Simulation summary

tetragonal PbTiO3 (P4mm), vanadium (V, which isn't a vacancy) on Ti's site by DFT (r2SCAN) → distance between V and its nearest neighbor O in the 0 charge state 1.68 Å, Δr(V) from the lattice site, q = 0 0.03 Å
MgAl2O4 spinel (Fd-3m), vanadium (V, which isn't a vacancy) on Mg's site by DFT (r2SCAN) → distance between V and its nearest neighbor O in the -1 charge state 1.97 Å, Δr(V) from the lattice site, q = -1 0.29 Å
rhombohedral ordered PbZr$_{0.5}$Ti$_{0.5}$O$_{3}$ (R3m), vanadium atom occupying a lead lattice site, 3a site, CN = 9 (O), d$_{avg}$ = 2.77 Å by DFT (r2SCAN) → distance between V and its nearest neighbor O in the +3 charge state 1.60 Å, Δr(V) from the lattice site, q = +3 1.07 Å, distance between V and its nearest neighbor O in the +1 charge state 1.96 Å, Δr(V) from the lattice site, q = +1 0.86 Å, distance between V and its nearest neighbor O in the 0 charge state 2.03 Å, Δr(V) from the lattice site, q = 0 0.77 Å
rhombohedral YOF (R-3m), vanadium (V, which isn't a vacancy) on Y's site by DFT (r2SCAN) → distance between V and its nearest neighbor O in the -1 charge state 2.10 Å, Δr(V) from the lattice site, q = -1 0.25 Å, distance between V and its nearest neighbor O in the -2 charge state 2.07 Å, Δr(V) from the lattice site, q = -2 0.97 Å, distance between V and its nearest neighbor O in the -3 charge state 2.06 Å, Δr(V) from the lattice site, q = -3 0.99 Å
monoclinic WO$_{3}$ (P2$_{1}$/c), vanadium atom occupying a tungsten lattice site by hybrid DFT (HSE06) (remark: this charge state isn't settled) → distance between V and its nearest neighbor O in the +3 charge state 1.62 Å, Δr(V) from the lattice site, q = +3 0.72 Å, distance between V and its nearest neighbor O in the +2 charge state 1.63 Å, Δr(V) from the lattice site, q = +2 0.56 Å, distance between V and its nearest neighbor O in the -1 charge state 1.62 Å, Δr(V) from the lattice site, q = -1 0.23 Å